Calculated properties

When a zinc substitutional adjacent to a chromium interstitial defect in Si (charge +1, spin 3/2, about C3v symmetry, nucleus: Cr with 1 Zn at 2.45 Å and 9 Si at 2.57 to 2.87 Å, part of the defect and with the most spin) is calculated with r2SCAN on HSE06 geometries (remark: not checked against measurements; may be spin-contaminated), the ⁵³Cr quadrupolar coupling constant CQ is 2.28 MHz.